Calculated properties

Calculations on a pair made of a Ca dopant on an Al site and a B dopant on an Al site (Ca_Al–B_Al) in AlN (charge +1, spin 1, about C1 symmetry, nucleus: Al with 4 N at 1.83 to 1.91 Å, 1.91 Å from the atom with the most spin) with r²SCAN on HSE06 geometries yield an e²qQ/h of ²⁷Al of 6.05 MHz and a site spin magnetisation (Voronoi-cell integration) of -0.003 electrons.
With PBEsol on HSE06 geometries, we obtain for a pair made of interstitial O and a Ga dopant on an Al site (Oᵢ–Ga_Al) in sapphire (Al₂O₃) (charge -1, spin 1/2, about C1 symmetry, nucleus: Al with 6 O at 1.84 to 2.04 Å, 2.73 Å from the atom with the most spin) (remark: this charge is never the stable one) an e²qQ/h of ²⁷Al of -7.30 MHz and a site spin magnetisation (Voronoi-cell integration) of -0.004 electrons.